DFT results

Q: What does r2SCAN+rVV10 give for the reaction SiMe2Cl2 → SiMe2Cl* + Cl* (SiMe2Cl2 = dichlorodimethylsilane) on clean (111) surface of copper (slab cell with a surface area of 0.88 nm²)?
A: The QTAIM charge of the reacting Cu atom at the transition state is -0.08 e, the QTAIM charge of the reacting Si atom at the transition state is 2.63 e and the QTAIM charge of the reacting Cl atom at the transition state is -0.73 e.